Simulation summary

[r²SCAN molecular dynamics] initially bare diamond(100), with symmetric dimers (2×1), then modified (added F: 4.0 per nm²), recoil ejection of F from the surface, kick along the outward normal to the F atom, which has 1 F-C bond to the surface and is outermost, 1.01 nm² cell at 0 K, one trajectory after a recoil of 5.59 eV: maximum restoring force on the F atom = 4.41 eV/Å, height gained by the fluorine atom at the force maximum = 0.44 Å, θ_exit (from the surface normal, as the F comes clear) = 17 deg, E_∥ of F as it clears the surface = 0.06 eV, kinetic energy E_k of the slab as the fluorine atom comes free of the surface = 0.35 eV, max atomic displacement (slab atoms, at the time of F escape) = 0.13 Å